First-principles data

VASP (PBE) run on Cd in Cu at 470 °C and −0.8 GPa (remark: positive pressure is hydrostatic tension) finished: solute–vacancy pair binding energy (E_bind) = 0.221 eV, exchange activation energy = 0.396 eV, relaxation volume of the impurity atom = 9.29 Å³, log base 10 of the solute diffusivity in square centimeters per second = -13.50
VASP (PBE) run on Tl in a dilute Cu–Tl alloy at 330 °C and −0.3 GPa (remark: positive pressure is hydrostatic tension) finished: solute–vacancy pair binding energy (E_bind) = 0.392 eV, relaxation volume of the impurity atom = 13.7 Å³, activation energy Q for solute diffusion = 1.47 eV, log base 10 of the solute diffusivity in square centimeters per second = -14.35
PBEsol run on Ga in Ag at 415 °C and −1.2 GPa (remark: positive pressure is hydrostatic tension) finished: solute–vacancy pair binding energy (E_bind) = 0.0689 eV, relaxation volume of the impurity atom = -1.81 Å³
PBEsol run on Sn in a dilute Cu–Sn alloy at 380 °C and −0.8 GPa (remark: positive pressure is hydrostatic tension) finished: solute–vacancy pair binding energy (E_bind) = 0.372 eV, exchange activation energy = 0.415 eV
Our DFT code (LDA) run on Tl in Ir at 745 °C and −0.3 GPa (remark: positive pressure is hydrostatic tension) finished: solute–vacancy pair binding energy (E_bind) = 0.496 eV, relaxation volume of the impurity atom = 5.88 Å³, jump attempt frequency = 2.12 THz, log base 10 of the solute diffusivity in square centimeters per second = -21.05
PBEsol run on Tl in Ag at 395 °C and −1.3 GPa (remark: positive pressure is hydrostatic tension) finished: solute–vacancy pair binding energy (E_bind) = 0.174 eV, exchange activation energy = 0.371 eV
VASP (PBE) run on dilute Pb in Rh (250 °C) finished: solute–vacancy pair binding energy (E_bind) = 0.459 eV, relaxation volume of the impurity atom = 8.44 Å³, jump attempt frequency = 2.09 THz, log base 10 of the solute diffusivity in square centimeters per second = -28.48
VASP (PBE) run on Ge in a dilute Cu–Ge alloy at 550 °C and −0.8 GPa (remark: positive pressure is hydrostatic tension) finished: solute–vacancy pair binding energy (E_bind) = 0.295 eV, exchange activation energy = 0.478 eV, log base 10 of the solute diffusivity in square centimeters per second = -12.09